DFT results

| Formula | Space group | System | Method | Unrelaxed separation energy at an opening displacement of 1.4 Å [J/m²] | Unrelaxed separation energy at an opening displacement of 1.9 Å [J/m²] | Unrelaxed separation energy at an opening displacement of 2.6 Å [J/m²] | Unrelaxed separation energy at an opening displacement of 3.6 Å [J/m²] | Unrelaxed cleavage energy at full separation [J/m²] |
|---|---|---|---|---|---|---|---|---|
| Al | Fm-3m | (310) cleavage, interlayer spacing 0.63 Å at the cleavage plane | r2SCAN meta-GGA | 1.583 | 1.903 | 2.176 | 2.354 | 2.429 |